Relaxed structures from a DFT study of these cases:
- MoOF4 adsorbed on bare cubic TaN(100), distorted
- the reaction MoOF4 → MoF4* + O* on bare cubic TaN(100), distorted
- the reaction MoOF4 → MoOF3* + F* on bare cubic TaN(100), distorted

They can include metastable forms and reference structures, such as a clean host or a free molecule. Learned potentials proposed many of the starting structures, and made any amorphous part.

A slab (F4MoN48OTa48), relaxed in r2SCAN+rVV10 with the first 32 atoms held:
102
Lattice="12.4087 0 0 0 12.4087 0 0 0 22.5" pbc="T T F"
N 0 0 6
N 3.102 0 6
N 6.204 0 6
N 9.306 0 6
Ta 1.551 1.551 6
Ta 4.653 1.551 6
Ta 7.755 1.551 6
Ta 10.858 1.551 6
N 0 3.102 6
N 3.102 3.102 6
N 6.204 3.102 6
N 9.306 3.102 6
Ta 1.551 4.653 6
Ta 4.653 4.653 6
Ta 7.755 4.653 6
Ta 10.858 4.653 6
N 0 6.204 6
N 3.102 6.204 6
N 6.204 6.204 6
N 9.306 6.204 6
Ta 1.551 7.755 6
Ta 4.653 7.755 6
Ta 7.755 7.755 6
Ta 10.858 7.755 6
N 0 9.306 6
N 3.102 9.306 6
N 6.204 9.306 6
N 9.306 9.306 6
Ta 1.551 10.858 6
Ta 4.653 10.858 6
Ta 7.755 10.858 6
Ta 10.858 10.858 6
N 4.577 1.373 8.096
N 10.823 1.385 8.143
N 7.783 1.725 8.131
N 1.593 1.759 8.114
Ta 9.451 3.136 8.124
N 1.573 4.476 8.1
N 4.696 4.843 8.064
N 10.882 4.84 8.113
Ta 6.437 6.202 8.095
Ta 9.159 6.214 8.108
N 4.674 7.564 8.066
N 10.872 7.594 8.128
N 1.606 7.927 8.099
Ta 9.46 9.314 8.114
N 1.592 10.673 8.104
N 7.767 10.688 8.143
N 4.59 11.039 8.105
N 10.847 11.039 8.146
Ta 9.149 12.405 8.115
Ta 0.135 0.013 8.163
Ta 2.871 0.01 8.153
Ta 6.288 -0.001 8.211
Ta 3.291 3.132 8.204
Ta 6.054 3.102 8.183
Ta 12.306 3.1 8.22
N 7.775 4.497 8.172
Ta 0.171 6.212 8.195
Ta 2.947 6.191 8.171
N 7.782 7.936 8.188
Ta 3.308 9.288 8.176
Ta 6.065 9.291 8.234
Ta 12.318 9.314 8.218
Ta 4.775 1.455 10.212
Ta 7.64 1.451 10.23
Ta 1.468 1.634 10.224
Ta 10.992 1.636 10.233
Ta 4.585 4.55 10.224
Ta 10.979 4.538 10.217
Ta 1.44 4.585 10.218
N 6.066 6.202 10.222
Ta 1.433 7.83 10.218
Ta 10.998 7.876 10.226
Ta 1.458 10.767 10.224
Ta 11.002 10.761 10.24
Ta 4.787 10.962 10.228
Ta 7.64 10.996 10.245
N 3.066 6.219 10.334
N 9.399 6.213 10.282
Ta 4.637 7.889 10.254
N 9.348 9.325 10.348
N 9.31 0.009 10.355
N 6.252 3.123 10.422
N 9.345 3.078 10.362
Ta 7.726 7.662 10.444
N 3.108 9.373 10.437
N 3.074 12.407 10.359
N 12.401 -0.001 10.544
N 3.1 3.032 10.473
N 12.398 6.204 10.526
N 6.279 9.341 10.503
Ta 7.75 4.779 10.589
N 6.193 0.019 10.936
N 0.02 3.094 10.875
N 0.025 9.315 10.917
F 4.891 4.864 12.258
Mo 6.518 6.221 12.309
F 4.852 7.662 12.276
O 7.871 4.821 12.481
F 7.983 7.704 12.472
F 6.387 6.313 14.214

A slab (F4MoN48OTa48), relaxed in r2SCAN+rVV10 with the first 32 atoms held:
102
Lattice="12.4087 0 0 0 12.4087 0 0 0 22.5" pbc="T T F"
N 0 0 6
N 3.102 0 6
N 6.204 0 6
N 9.306 0 6
Ta 1.551 1.551 6
Ta 4.653 1.551 6
Ta 7.755 1.551 6
Ta 10.858 1.551 6
N 0 3.102 6
N 3.102 3.102 6
N 6.204 3.102 6
N 9.306 3.102 6
Ta 1.551 4.653 6
Ta 4.653 4.653 6
Ta 7.755 4.653 6
Ta 10.858 4.653 6
N 0 6.204 6
N 3.102 6.204 6
N 6.204 6.204 6
N 9.306 6.204 6
Ta 1.551 7.755 6
Ta 4.653 7.755 6
Ta 7.755 7.755 6
Ta 10.858 7.755 6
N 0 9.306 6
N 3.102 9.306 6
N 6.204 9.306 6
N 9.306 9.306 6
Ta 1.551 10.858 6
Ta 4.653 10.858 6
Ta 7.755 10.858 6
Ta 10.858 10.858 6
Ta 2.907 0.018 8.147
Ta 9.162 0.027 8.123
N 4.627 1.383 8.115
N 10.875 1.379 8.091
N 7.741 1.712 8.148
N 1.563 1.767 8.084
Ta 3.311 3.123 8.133
Ta 9.465 3.088 8.096
N 1.546 4.452 8.069
N 7.763 4.497 8.121
N 4.657 4.86 8.102
Ta 9.196 6.191 8.132
N 4.639 7.564 8.107
N 10.88 7.592 8.14
N 1.623 7.945 8.099
N 7.79 7.933 8.135
Ta 3.331 9.307 8.146
Ta 9.477 9.312 8.106
N 1.624 10.679 8.105
N 7.792 10.697 8.144
N 10.86 11.037 8.144
N 4.61 11.054 8.104
Ta 0.153 0.01 8.21
Ta 6.306 0.004 8.239
Ta 6.061 3.112 8.189
N 10.877 4.808 8.169
Ta 0.173 6.207 8.191
Ta 2.928 6.192 8.16
Ta 6.341 6.215 8.249
Ta 6.08 9.319 8.193
Ta 12.334 9.319 8.225
Ta 12.227 3.108 8.274
Ta 1.511 1.517 10.172
Ta 4.78 1.463 10.219
Ta 4.737 4.721 10.196
Ta 1.554 4.754 10.168
Ta 4.737 7.747 10.206
Ta 7.668 7.671 10.227
Ta 1.465 7.862 10.213
Ta 11.01 7.878 10.238
Ta 10.996 10.738 10.244
Ta 1.454 10.789 10.224
Ta 4.758 10.92 10.223
Ta 7.641 10.976 10.245
Ta 7.623 1.434 10.321
N 3.164 3.103 10.336
N 9.191 3.092 10.286
Ta 7.623 4.782 10.287
N 9.329 6.233 10.347
N 9.333 9.307 10.348
N 9.316 12.393 10.313
Ta 10.976 1.634 10.362
N 6.18 3.114 10.444
N 3.087 6.262 10.441
N 3.144 9.33 10.397
N 3.082 12.392 10.399
N 0.206 3.15 10.543
Ta 10.895 4.547 10.464
N 0 6.22 10.478
N 12.396 12.39 10.529
N 6.251 9.313 10.551
N 6.127 6.27 10.757
N 0.049 9.315 10.922
N 6.138 12.355 10.901
O 10.711 1.71 12.34
F 8.034 1.836 12.304
F 7.964 4.56 12.284
Mo 9.676 3.222 12.36
F 11.161 4.642 12.515
F 9.509 3.618 14.197

A slab (F4MoN48OTa48), relaxed in r2SCAN+rVV10 with the first 32 atoms held:
102
Lattice="12.4087 0 0 0 12.4087 0 0 0 22.5" pbc="T T F"
N 0 0 6
N 3.102 0 6
N 6.204 0 6
N 9.306 0 6
Ta 1.551 1.551 6
Ta 4.653 1.551 6
Ta 7.755 1.551 6
Ta 10.858 1.551 6
N 0 3.102 6
N 3.102 3.102 6
N 6.204 3.102 6
N 9.306 3.102 6
Ta 1.551 4.653 6
Ta 4.653 4.653 6
Ta 7.755 4.653 6
Ta 10.858 4.653 6
N 0 6.204 6
N 3.102 6.204 6
N 6.204 6.204 6
N 9.306 6.204 6
Ta 1.551 7.755 6
Ta 4.653 7.755 6
Ta 7.755 7.755 6
Ta 10.858 7.755 6
N 0 9.306 6
N 3.102 9.306 6
N 6.204 9.306 6
N 9.306 9.306 6
Ta 1.551 10.858 6
Ta 4.653 10.858 6
Ta 7.755 10.858 6
Ta 10.858 10.858 6
Ta 0.234 0.001 8.143
Ta 6.386 0.006 8.104
N 4.696 1.385 8.144
N 10.935 1.372 8.106
N 1.524 1.747 8.108
N 7.768 1.73 8.145
Ta 6.067 3.123 8.124
Ta 12.223 3.116 8.145
N 1.538 4.478 8.115
N 7.778 4.481 8.094
N 4.652 4.815 8.142
N 10.883 4.866 8.086
Ta 0.219 6.22 8.13
Ta 6.377 6.193 8.093
N 4.668 7.597 8.121
N 10.865 7.553 8.071
N 1.565 7.96 8.102
Ta 6.1 9.29 8.132
N 1.546 10.666 8.109
N 7.784 10.693 8.14
N 4.698 11.033 8.134
N 10.937 11.047 8.1
Ta 2.986 0.009 8.198
Ta 9.24 0.011 8.225
Ta 3.219 3.104 8.246
Ta 9.465 3.113 8.212
Ta 2.97 6.211 8.193
N 7.786 7.91 8.169
Ta 9.487 9.307 8.191
Ta 12.243 9.294 8.16
Ta 9.138 6.208 8.273
Ta 3.249 9.316 8.251
Ta 7.908 1.432 10.245
Ta 10.777 1.485 10.224
Ta 1.664 1.598 10.22
Ta 4.562 1.659 10.24
Ta 1.684 4.579 10.214
Ta 10.832 4.611 10.172
Ta 1.645 7.816 10.196
Ta 10.87 7.856 10.169
Ta 4.58 10.775 10.225
Ta 1.646 10.851 10.208
Ta 7.92 10.978 10.237
Ta 10.789 10.959 10.211
N 6.244 -0.001 10.348
N 6.231 3.083 10.313
Ta 4.54 4.539 10.314
N 0.076 6.202 10.339
N 6.106 6.193 10.285
Ta 4.536 7.882 10.286
N 6.242 9.333 10.344
N 0.055 0.021 10.404
N 12.404 3.083 10.398
Ta 7.89 4.732 10.365
N 3.096 6.215 10.449
N -0.001 9.361 10.44
N 9.309 3.079 10.533
N 9.53 6.246 10.544
Ta 7.81 7.646 10.464
N 9.319 9.322 10.479
N 3.163 0.004 10.561
N 3.037 9.369 10.745
N 9.372 0.006 10.915
N 3.049 3.05 10.854
O 7.624 4.808 12.341
F 4.948 4.934 12.299
F 4.878 7.661 12.283
Mo 6.59 6.322 12.359
F 8.078 7.739 12.515
F 6.425 6.72 14.197

A slab (F4MoN48OTa48), relaxed in r2SCAN+rVV10 with the first 32 atoms held:
102
Lattice="12.4087 0 0 0 12.4087 0 0 0 22.5" pbc="T T F"
N 0 0 6
N 3.102 0 6
N 6.204 0 6
N 9.306 0 6
Ta 1.551 1.551 6
Ta 4.653 1.551 6
Ta 7.755 1.551 6
Ta 10.858 1.551 6
N 0 3.102 6
N 3.102 3.102 6
N 6.204 3.102 6
N 9.306 3.102 6
Ta 1.551 4.653 6
Ta 4.653 4.653 6
Ta 7.755 4.653 6
Ta 10.858 4.653 6
N 0 6.204 6
N 3.102 6.204 6
N 6.204 6.204 6
N 9.306 6.204 6
Ta 1.551 7.755 6
Ta 4.653 7.755 6
Ta 7.755 7.755 6
Ta 10.858 7.755 6
N 0 9.306 6
N 3.102 9.306 6
N 6.204 9.306 6
N 9.306 9.306 6
Ta 1.551 10.858 6
Ta 4.653 10.858 6
Ta 7.755 10.858 6
Ta 10.858 10.858 6
N 4.603 1.341 8.082
N 1.592 1.749 8.091
N 7.812 1.712 8.128
Ta 3.332 3.093 8.124
Ta 9.48 3.114 8.117
N 1.621 4.484 8.101
N 4.689 4.795 8.145
N 10.872 4.841 8.124
Ta 6.415 6.176 8.079
Ta 9.138 6.199 8.133
N 4.692 7.563 8.059
N 10.857 7.594 8.122
N 1.595 7.931 8.099
Ta 9.463 9.336 8.106
N 1.606 10.669 8.112
N 4.6 11.028 8.105
N 10.866 11.047 8.15
Ta 9.172 12.405 8.127
Ta 0.153 0.006 8.182
Ta 2.883 0.001 8.157
N 10.857 1.386 8.152
Ta 6.069 3.065 8.157
Ta 12.322 3.11 8.216
N 7.781 4.458 8.174
Ta 0.169 6.21 8.192
Ta 2.965 6.208 8.165
N 7.787 7.927 8.179
Ta 3.296 9.282 8.189
Ta 6.073 9.287 8.23
Ta 12.324 9.318 8.219
N 7.77 10.693 8.153
Ta 6.302 12.403 8.223
Ta 7.664 1.431 10.224
Ta 4.797 1.471 10.196
Ta 1.466 1.631 10.209
Ta 11.015 1.651 10.246
Ta 10.991 4.546 10.224
Ta 1.428 4.589 10.207
N 6.054 6.214 10.196
Ta 1.442 7.842 10.218
Ta 4.619 7.909 10.226
Ta 11.007 7.864 10.224
Ta 1.465 10.772 10.231
Ta 11.002 10.755 10.242
Ta 4.784 10.964 10.23
N 3.09 6.181 10.332
N 9.426 6.206 10.307
N 9.35 9.311 10.346
Ta 7.641 10.982 10.252
N 3.089 0.018 10.367
N 3.155 3.109 10.379
N 6.257 3.123 10.409
N 9.348 3.092 10.353
Ta 7.751 4.766 10.437
N 9.319 12.405 10.363
N 12.406 0.004 10.548
N 0.001 6.212 10.532
Ta 7.739 7.647 10.452
N 6.281 9.322 10.497
N 3.106 9.386 10.469
Ta 4.636 4.629 10.606
N 6.199 0.017 10.931
N 0.034 3.101 10.902
N 0.03 9.316 10.916
Mo 6.513 6.179 12.289
F 4.928 7.612 12.254
O 4.932 4.838 12.385
F 8.065 7.665 12.449
F 8.021 4.722 12.461
F 6.573 6.264 14.188

A slab (F4MoN48OTa48), relaxed in r2SCAN+rVV10 with the first 32 atoms held:
102
Lattice="12.4087 0 0 0 12.4087 0 0 0 22.5" pbc="T T F"
N 0 0 6
N 3.102 0 6
N 6.204 0 6
N 9.306 0 6
Ta 1.551 1.551 6
Ta 4.653 1.551 6
Ta 7.755 1.551 6
Ta 10.858 1.551 6
N 0 3.102 6
N 3.102 3.102 6
N 6.204 3.102 6
N 9.306 3.102 6
Ta 1.551 4.653 6
Ta 4.653 4.653 6
Ta 7.755 4.653 6
Ta 10.858 4.653 6
N 0 6.204 6
N 3.102 6.204 6
N 6.204 6.204 6
N 9.306 6.204 6
Ta 1.551 7.755 6
Ta 4.653 7.755 6
Ta 7.755 7.755 6
Ta 10.858 7.755 6
N 0 9.306 6
N 3.102 9.306 6
N 6.204 9.306 6
N 9.306 9.306 6
Ta 1.551 10.858 6
Ta 4.653 10.858 6
Ta 7.755 10.858 6
Ta 10.858 10.858 6
Ta 0.188 -0.001 8.117
Ta 6.392 -0.001 8.118
N 4.686 1.369 8.142
N 10.885 1.367 8.121
N 1.53 1.734 8.127
N 7.742 1.736 8.122
Ta 6.027 3.119 8.115
Ta 12.226 3.107 8.132
N 1.536 4.458 8.108
N 7.749 4.475 8.085
N 4.644 4.834 8.113
N 10.865 4.848 8.111
Ta 0.184 6.203 8.134
N 4.643 7.573 8.112
N 10.865 7.558 8.111
N 1.537 7.948 8.107
N 7.752 7.933 8.084
Ta 6.029 9.286 8.116
Ta 12.225 9.298 8.13
N 1.528 10.672 8.126
N 7.742 10.67 8.121
N 4.688 11.037 8.142
N 10.887 11.04 8.122
Ta 9.426 3.113 8.24
Ta 2.958 6.203 8.22
Ta 6.376 6.205 8.157
Ta 9.148 6.203 8.245
Ta 9.428 9.294 8.241
Ta 2.986 12.407 8.235
Ta 9.197 12.407 8.237
Ta 3.232 3.102 8.251
Ta 3.232 9.305 8.25
Ta 1.633 1.514 10.216
Ta 7.855 1.486 10.212
Ta 4.554 1.614 10.228
Ta 10.777 1.576 10.22
Ta 10.781 4.58 10.204
Ta 1.62 4.651 10.198
Ta 1.62 7.751 10.197
Ta 10.779 7.83 10.203
Ta 4.552 10.792 10.228
Ta 10.774 10.833 10.22
Ta 1.632 10.896 10.215
Ta 7.853 10.925 10.211
N 6.213 3.065 10.321
Ta 4.543 4.547 10.286
Ta 7.86 4.661 10.275
Ta 7.858 7.745 10.275
Ta 4.544 7.86 10.285
N 6.212 9.342 10.321
N 0.016 -0.001 10.389
N 6.219 0 10.364
N 12.393 3.084 10.404
N 0.024 6.203 10.364
N 6.186 6.203 10.372
N 12.392 9.324 10.401
N 3.11 6.203 10.499
N 3.15 -0.001 10.649
N 9.286 3.064 10.641
N 9.416 6.204 10.55
N 9.283 9.344 10.639
N 9.365 0.001 10.701
N 3.006 3.063 10.679
N 3.003 9.342 10.675
F 4.794 4.713 12.334
F 7.607 4.779 12.333
F 7.606 7.63 12.332
F 4.793 7.695 12.333
Mo 6.179 6.204 12.857
O 6.108 6.204 14.503

A slab (F4MoN48OTa48), relaxed in r2SCAN+rVV10 with the first 32 atoms held:
102
Lattice="12.4087 0 0 0 12.4087 0 0 0 22.5" pbc="T T F"
N 0 0 6
N 3.102 0 6
N 6.204 0 6
N 9.306 0 6
Ta 1.551 1.551 6
Ta 4.653 1.551 6
Ta 7.755 1.551 6
Ta 10.858 1.551 6
N 0 3.102 6
N 3.102 3.102 6
N 6.204 3.102 6
N 9.306 3.102 6
Ta 1.551 4.653 6
Ta 4.653 4.653 6
Ta 7.755 4.653 6
Ta 10.858 4.653 6
N 0 6.204 6
N 3.102 6.204 6
N 6.204 6.204 6
N 9.306 6.204 6
Ta 1.551 7.755 6
Ta 4.653 7.755 6
Ta 7.755 7.755 6
Ta 10.858 7.755 6
N 0 9.306 6
N 3.102 9.306 6
N 6.204 9.306 6
N 9.306 9.306 6
Ta 1.551 10.858 6
Ta 4.653 10.858 6
Ta 7.755 10.858 6
Ta 10.858 10.858 6
Ta 9.202 0.091 8.119
N 4.594 1.369 8.11
N 10.933 1.377 8.136
N 1.603 1.735 8.1
N 7.691 1.715 8.148
Ta 9.43 3.006 8.113
N 1.627 4.473 8.122
N 7.799 4.484 8.097
N 10.788 4.779 8.132
N 4.638 4.869 8.084
Ta 2.913 6.245 8.127
N 10.917 7.545 8.104
N 1.521 7.934 8.106
N 7.671 7.974 8.077
Ta 3.295 9.278 8.14
Ta 9.445 9.256 8.14
Ta 6.038 9.388 8.126
N 1.559 10.64 8.087
N 7.847 10.744 8.14
N 10.819 11.013 8.121
N 4.542 11.054 8.104
Ta 6.266 0.002 8.229
Ta 3.334 3.125 8.165
Ta 6.038 3.113 8.185
Ta 12.349 3.099 8.226
Ta 0.175 6.164 8.161
Ta 9.166 6.261 8.159
N 4.695 7.622 8.193
Ta 0.162 12.395 8.206
Ta 2.87 12.395 8.162
Ta 6.304 6.219 8.259
Ta 12.29 9.287 8.262
Ta 4.772 1.446 10.233
Ta 7.627 1.433 10.249
Ta 1.425 1.633 10.232
Ta 11.006 4.526 10.235
Ta 7.726 4.724 10.183
Ta 7.841 7.7 10.172
Ta 10.947 7.829 10.207
Ta 10.924 10.763 10.219
Ta 1.47 10.854 10.195
Ta 4.787 10.961 10.211
Ta 7.629 10.992 10.232
Ta 10.966 1.659 10.255
N 3.134 3.069 10.32
Ta 1.416 4.512 10.317
Ta 4.806 4.675 10.286
N 3.048 6.127 10.276
N 3.153 9.362 10.31
N 3.064 0.014 10.387
N 9.307 0.001 10.368
N 9.312 3.095 10.361
N 9.365 6.167 10.421
N 12.377 6.197 10.44
Ta 1.488 7.834 10.385
N 6.248 9.315 10.379
N 9.294 9.336 10.426
N 6.273 3.082 10.508
Ta 4.681 7.673 10.477
N 12.356 12.402 10.548
N 6.322 6.267 10.599
N 0.001 9.347 10.694
N 12.37 3.033 10.974
N 6.195 12.407 10.959
F 4.552 4.749 12.303
F 1.87 4.923 12.296
O 1.818 7.66 12.317
Mo 3.29 6.521 12.357
F 4.75 8.007 12.503
F 3.66 6.413 14.202

A slab (F4MoN48OTa48), relaxed in r2SCAN+rVV10 with the first 32 atoms held:
102
Lattice="12.4087 0 0 0 12.4087 0 0 0 22.5" pbc="T T F"
N 0 0 6
N 3.102 0 6
N 6.204 0 6
N 9.306 0 6
Ta 1.551 1.551 6
Ta 4.653 1.551 6
Ta 7.755 1.551 6
Ta 10.858 1.551 6
N 0 3.102 6
N 3.102 3.102 6
N 6.204 3.102 6
N 9.306 3.102 6
Ta 1.551 4.653 6
Ta 4.653 4.653 6
Ta 7.755 4.653 6
Ta 10.858 4.653 6
N 0 6.204 6
N 3.102 6.204 6
N 6.204 6.204 6
N 9.306 6.204 6
Ta 1.551 7.755 6
Ta 4.653 7.755 6
Ta 7.755 7.755 6
Ta 10.858 7.755 6
N 0 9.306 6
N 3.102 9.306 6
N 6.204 9.306 6
N 9.306 9.306 6
Ta 1.551 10.858 6
Ta 4.653 10.858 6
Ta 7.755 10.858 6
Ta 10.858 10.858 6
N 4.574 1.353 8.099
N 10.81 1.374 8.109
N 1.556 1.724 8.1
Ta 9.43 3.13 8.132
N 1.553 4.443 8.093
N 4.631 4.847 8.073
Ta 2.884 6.195 8.122
Ta 9.145 6.208 8.067
N 4.644 7.535 8.074
N 10.878 7.6 8.097
N 1.522 7.94 8.098
Ta 9.41 9.263 8.135
N 1.568 10.641 8.113
N 7.714 10.673 8.129
N 4.57 11.033 8.099
N 10.795 10.998 8.145
Ta 2.867 12.388 8.141
Ta 9.118 12.385 8.098
Ta 6.271 0 8.219
N 7.737 1.715 8.153
Ta 3.274 3.097 8.16
Ta 6.026 3.098 8.19
N 7.72 4.497 8.15
N 10.848 4.803 8.155
Ta 0.127 6.176 8.196
N 7.704 7.907 8.164
Ta 3.271 9.276 8.154
Ta 6.018 9.296 8.192
Ta 0.115 12.373 8.18
Ta 12.258 3.102 8.254
Ta 6.377 6.206 8.29
Ta 12.248 9.332 8.293
Ta 4.719 1.449 10.212
Ta 7.577 1.426 10.247
Ta 1.457 1.629 10.201
Ta 10.923 1.686 10.208
Ta 1.461 4.643 10.193
Ta 4.648 4.565 10.171
N 9.445 6.229 10.199
Ta 1.477 7.789 10.184
Ta 4.638 7.828 10.167
Ta 1.441 10.867 10.206
Ta 4.72 10.94 10.211
Ta 7.586 10.962 10.229
N 9.245 0.01 10.322
N 9.249 3.088 10.332
Ta 10.94 7.921 10.267
N 9.226 9.324 10.319
N 3.036 0.009 10.405
N 3.108 3.064 10.437
Ta 7.707 4.747 10.416
N 3.027 6.212 10.382
N 3.102 9.347 10.427
Ta 10.897 10.79 10.43
N 12.364 0.041 10.478
N 6.192 3.096 10.489
Ta 10.959 4.571 10.515
N 5.964 6.192 10.53
N 12.404 6.229 10.453
Ta 7.699 7.622 10.452
N 6.183 9.294 10.491
N 0.103 9.33 10.694
N 0.066 3.083 10.762
N 6.136 12.4 10.927
Mo 8.971 6.133 12.189
O 10.495 4.841 12.322
F 10.511 7.618 12.262
F 10.739 10.866 12.321
F 7.521 4.708 12.5
F 7.505 7.617 12.523

A slab (F4MoN48OTa48), relaxed in r2SCAN+rVV10 with the first 32 atoms held:
102
Lattice="12.4087 0 0 0 12.4087 0 0 0 22.5" pbc="T T F"
N 0 0 6
N 3.102 0 6
N 6.204 0 6
N 9.306 0 6
Ta 1.551 1.551 6
Ta 4.653 1.551 6
Ta 7.755 1.551 6
Ta 10.858 1.551 6
N 0 3.102 6
N 3.102 3.102 6
N 6.204 3.102 6
N 9.306 3.102 6
Ta 1.551 4.653 6
Ta 4.653 4.653 6
Ta 7.755 4.653 6
Ta 10.858 4.653 6
N 0 6.204 6
N 3.102 6.204 6
N 6.204 6.204 6
N 9.306 6.204 6
Ta 1.551 7.755 6
Ta 4.653 7.755 6
Ta 7.755 7.755 6
Ta 10.858 7.755 6
N 0 9.306 6
N 3.102 9.306 6
N 6.204 9.306 6
N 9.306 9.306 6
Ta 1.551 10.858 6
Ta 4.653 10.858 6
Ta 7.755 10.858 6
Ta 10.858 10.858 6
Ta 2.952 0.035 8.114
N 11.029 1.634 8.094
N 1.558 1.693 8.1
N 7.54 1.721 8.09
Ta 9.286 2.921 8.146
N 7.793 4.638 8.052
N 10.779 4.651 8.082
Ta 0.21 6.029 8.144
N 4.652 7.635 8.106
N 11.065 7.582 8.09
N 7.59 7.683 8.066
N 1.621 7.78 8.09
N 1.613 10.718 8.112
N 7.901 10.792 8.106
N 10.78 10.906 8.126
N 4.612 11.056 8.121
Ta 9.282 0.099 8.174
N 4.607 1.537 8.179
Ta 0.177 3.289 8.167
Ta 3.114 3.282 8.201
Ta 5.96 3.283 8.15
Ta 3.132 6.014 8.239
Ta 6.013 5.99 8.201
Ta 9.299 6.34 8.158
Ta 9.394 9.187 8.166
Ta 3.266 9.33 8.151
Ta 6.174 9.352 8.178
Ta 0.069 12.37 8.194
Ta 6.302 12.395 8.177
Ta 12.386 9.32 8.267
N 1.628 4.647 9.042
N 4.534 4.629 9.133
Ta 1.452 1.25 10.235
Ta 10.964 1.309 10.212
Ta 7.929 1.449 10.232
N 6.431 2.985 10.214
Ta 10.563 4.671 10.163
Ta 7.758 4.802 10.203
Ta 1.552 7.945 10.199
Ta 4.844 7.89 10.222
Ta 7.774 7.945 10.194
Ta 10.849 7.928 10.214
Ta 4.79 10.727 10.239
Ta 7.698 10.789 10.227
N 6.342 6.381 10.319
Ta 1.451 10.828 10.269
Ta 10.975 10.886 10.291
N 3.142 12.306 10.34
N 3.02 2.771 10.37
N 12.348 2.902 10.423
N 9.375 2.983 10.361
N 12.381 6.397 10.4
N 3.194 6.511 10.394
Ta 4.766 1.541 10.485
N 9.323 6.378 10.489
N 3.142 9.373 10.467
N 9.361 12.273 10.509
N 6.221 12.367 10.46
N 9.365 9.415 10.57
N 12.396 9.297 10.756
Ta 0.842 4.64 10.88
N 6.288 9.327 10.926
N 0.017 12.33 10.999
Ta 3.773 4.478 11.078
F 7.615 1.751 12.249
Mo 5.846 3.079 12.159
F 7.436 4.512 12.214
O 2.081 4.703 12.261
F 4.505 1.503 12.531
F 4.403 4.207 13.041
